Computed values

At the PET-OMat-S+D3(BJ) (machine-learned potential) level, HfSeS [#164] ((0001)-plane biaxial strain: -4.5%) shows a mean atomic volume of 21.3 Å³ per atom.
According to MACE-MPA-0 (machine-learned potential), Ga₃Al₂SbAs₄ [#160] has a mean atomic volume of 24.6 Å³ per atom.